Simulation summary

1. Al2AsSb in P-4m2: GGA-PBEsol (remark: doubtful) static dielectric constant 13
2. MgZnO2 in P-6m2: GGA-PBEsol static dielectric constant 11
3. zirconium nitride fluoride in F-43m: GGA-PBEsol (remark: doubtful) static dielectric constant 36
4. YScInN3 (yttrium scandium indium nitride) in P3m1, ε_[0001] = -3%, uniaxial: GGA-PBEsol static dielectric constant 42
5. InGaAl2N4 (indium gallium aluminum nitride) in P3m1, ε_[0001] = +2%, uniaxial: GGA-PBE (remark: doubtful) static dielectric constant 11
6. InAl3As4 (indium aluminum arsenide) in P-43m, ε_[001] = +1.5%, uniaxial: GGA-PBE (remark: doubtful) static dielectric constant 13
7. Ge5SnN8 in Pm: GGA-PBE (remark: doubtful) static dielectric constant 12
8. sinoite (disilicon dinitride oxide), biaxially strained by -3% in the (001) plane: GGA-PBEsol static dielectric constant 6; vs experiment: unstrained Si2N2O (Cmc21): static permittivity 4.8 (ceramic, at 10 GHz)
9. CuAu-ordered Ga2AsP in P-4m2: GGA-PBE (remark: doubtful) static dielectric constant 15
10. cotunnite strontium fluoride: GGA-PBE static dielectric constant 12; vs experiment: SrF2 (Fm-3m): static permittivity 6.48
11. ScAlN2 in P3m1, on the lattice of InAlN2: GGA-PBEsol static dielectric constant 12
12. KO3Cl in Pnma: GGA-PBEsol static dielectric constant 5; vs experiment: KO3Cl (P21/m): static permittivity 5.1 (298 K, at 60 MHz)
13. YGaAl2N4 (yttrium gallium aluminum nitride) in C2/m, cell parameters taken from YScAl2N4: GGA-PBEsol static dielectric constant 124
14. yttrium orthoaluminate in R-3c, under +1.12% shear between [0001] and [1-100]: GGA-PBEsol static dielectric constant 55; vs experiment: unstrained YAlO3 (Pnma): static permittivity 16 (300 K, at 10 GHz)
15. Ca5Cl2Br8 in P4/n: GGA-PBEsol static dielectric constant 13
16. Ruddlesden-Popper Ba2ZrO4 in I4/mmm: GGA-PBE static dielectric constant 40
17. B3 aluminum antimonide: GGA-PBEsol static dielectric constant 13; vs experiment: static permittivity 11 (300 K)
18. HfSi5N8 in R-3m, on the lattice of GeSi5N8: GGA-PBEsol static dielectric constant 19
19. GeSiO4 in Cmmm, uniaxial [100] strain of +1.6%, laterally clamped: GGA-PBEsol static dielectric constant 13
20. wurtzite zinc(II) sulfide in P63mc, hexagonal wurtzite as starting point: GGA-PBE static dielectric constant 9; vs experiment: ZnS (phase not stated): static permittivity 8.3 (bulk value)
21. InGa3N4 (indium gallium nitride) in Pm, ε_[010] = -1%, uniaxial: GGA-PBE (remark: doubtful) static dielectric constant 13
22. YInAl2N4 (yttrium indium aluminum nitride) in P2/m: GGA-PBEsol static dielectric constant 33
23. CaFCl in P63/mmc: r²SCAN static dielectric constant 18
24. 2H-aluminium phosphide, at a pressure of 2 GPa: GGA-PBEsol static dielectric constant 11; vs experiment: AlP (zincblende, F-43m) at ambient pressure: static permittivity 9.8 (298 K)